- melt-quenched amorphous Hf0.71Lu0.29OxNy (N/(N+O) = 0.5): r2SCAN+rVV10 (remark: a learned potential made the glass) density (d) 9.974 g cm⁻³, Young's modulus 139 GPa, mean cation coordination number 5.76, average nearest-neighbor bond length 2.175 angstrom, energy of formation -2.69 eV atom⁻¹
- melt-quenched amorphous Hf0.56Lu0.3Ta0.14O1.92: r2SCAN+rVV10 (remark: a learned potential made the glass) density (d) 9.107 g cm⁻³, Young's modulus 132 GPa, mean cation coordination number 6.23, average nearest-neighbor bond length 2.127 angstrom, energy of formation -3.64 eV atom⁻¹
- melt-quenched amorphous Zn0.68Al0.26In0.06O1.16: r2SCAN with HSE06's shift (remark: a learned potential made the glass) index of refraction at 633 nm 1.900
- melt-quenched amorphous Bi0.61Pb0.39O1.305: r²SCAN (remark: a learned potential made the glass) static dielectric constant ε_0 23.6
- melt-quenched amorphous C36H44O10Si10 (mass density 2.088 g cm⁻³): r2SCAN with HSE06's shift (remark: a learned potential made the glass; this method failed a lab check: refractive index) index of refraction at 633 nm 1.882
- melt-quenched amorphous Ge30S49Te21: r2SCAN with HSE06's shift (remark: a learned potential made the glass; this method failed a lab check: Tauc gap, between like materials) computed Tauc gap energy E_T 1.35 eV
- melt-quenched amorphous As19P15Sb36Te30: r2SCAN with HSE06's shift (remark: a learned potential made the glass; this method failed a lab check: Tauc gap, between like materials) computed Tauc gap energy E_T 0.463 eV
- a-B25Cu22Zr53: r²SCAN (remark: a learned potential made the glass) density (d) 6.617 g cm⁻³, average CN 11.4, average nearest-neighbor bond length 2.825 angstrom, energy of formation -0.200 eV atom⁻¹